[rev-vdW-DF2] β-Si3N4(0001) with NH2 and NH coverages of 6.0 and 6.0 nm⁻², band of the scissor of NH2 bonded to Si (6 modes per cell) at the reacting site before the step N-H* + HfBr4 → N-HfBr3* + HBr, 1.5 nm² cell (remark: such values missed their lab check in r2SCAN+rVV10): intensity-weighted average harmonic wavenumber = 1484 1/cm
[rev-vdW-DF2] OH-terminated α-cristobalite SiO2(101) with 4.9 single Si-OH groups per nm², band of the O-H stretch of OH bonded to Si (one mode per cell) at the reacting site after the step O-HfI3* + H → O-HfI2* + HI (earlier: HfI4 binds at O-H and loses I as HI), 1.6 nm² cell (remark: such values missed their lab check in r2SCAN+rVV10; the product may have lower forms): harmonic normal-mode frequency = 3687 1/cm
[rev-vdW-DF2] InGaZnO4 (amorphous, surface OH: 6.9 nm⁻²), band of the O-H stretch of OH bonded to Al and In (one mode per cell) at the reacting site after the step O-H* + AlMe3 → O-AlMe2* + CH4, 1.2 nm² cell (remark: such values missed their lab check in r2SCAN+rVV10; one small patch, and a learned potential made the glass; the product may have lower forms): harmonic normal-mode frequency = 3704 1/cm
[RPBE at r2SCAN's lattice] periclase (magnesium oxide), O self-interstitial, charge -2, Td symmetry, local vibrational mode: the only one, 3-fold degenerate (remark: its lab check passed, but had no case like this): mode frequency (harmonic) = 825 1/cm
[DFT-PBEsol] amorphous HfO2 with 6.7 OH per nm², band of the skeletal bend at Hf bonded to six O (mixed with the skeletal bend at Hf bonded to Cl and six O; antisymmetric Hf-O stretch of OH bonded to two Hf; one mode per cell) at the reacting site after the step O-H* + O-HfCl3* → (O)2HfCl2* + HCl (earlier: HfCl4 binds at O-H and loses Cl as HCl), 1.2 nm² cell (remark: such values missed their lab check in r2SCAN+rVV10; one small patch, and a learned potential made the glass; the product may have lower forms; less sure, as it couples to atoms that were held): harmonic normal-mode frequency = 390 1/cm
[DFT-PBEsol] Ru(0001)-(2×2)-O (hcp hollow, 1/4 ML), band of the C-H stretch of CH3 bonded to Al and Ru (the higher in wavenumber of 2 such; one mode per cell) at the reacting site after the step AlMe3 → AlMe2* + Me*, 1.0 nm² cell (remark: such values missed their lab check in r2SCAN+rVV10; the product may have lower forms): harmonic normal-mode frequency = 2927 1/cm
[RPBE at r2SCAN's lattice] bixbyite In2O3 in Ia-3, Mo on In's site next to N on O's site, charge +2, C1 symmetry, local vibrational mode: the highest of 4 found about its light atoms, mainly a stretch of Mo-N (remark: its lab check passed, but had no case like this): mode frequency (harmonic) = 901 1/cm
[rev-vdW-DF2] bare Mo(110), band of the skeletal bend at CH bonded to two C and two Mo (the lower in wavenumber of 2 such; 2 modes per cell) at the reacting site before the step C5H5* → C5H4* + H* (earlier: Cp is adsorbed alone), 1.1 nm² cell (remark: such values missed their lab check in r2SCAN+rVV10): intensity-weighted average harmonic wavenumber = 547 1/cm
[rev-vdW-DF2] Si(110) slab with H atoms on the remaining surface sites, band of the rock of CH3 bonded to Ge (2 modes per cell) at the reacting site before the step CH3* + H* → CH4(g) (at two bonded surface atoms (Ge-CH3 and Ge-H)), 1.3 nm² cell: intensity-weighted average harmonic wavenumber = 770 1/cm
[DFT-PBEsol] clean GaN(10-10), band of the O-H stretch of weakly hydrogen-bonded OH bonded to Ga (one mode per cell) at the reacting site after the step H2O(g) → OH* + H* (at two bonded surface atoms (bare Ga and bare N)), 1.3 nm² cell (remark: the product may have lower forms): harmonic normal-mode frequency = 3618 1/cm
[HSE06 at r2SCAN's lattice] 4H-silicon carbide, complex of a Ti substitutional on Si and the C self-interstitial, 4H polytype, charge -1, Cs symmetry, local vibrational mode: the 2nd highest of 3, an asymmetric Si-C-Ti stretch (remark: may lie within the host's longitudinal optical band): mode frequency (harmonic) = 1006 1/cm
[PBEsol at r2SCAN's lattice] hexagonal La2O3 in P-3m1, Y on La's site next to interstitial O, charge -2, at a 4-fold site of O, C1 symmetry, local vibrational mode: the only one, mostly of atoms other than the defect's O (remark: its lab check passed, but had no case like this; the structure may be metastable in r2SCAN): mode frequency (harmonic) = 571 1/cm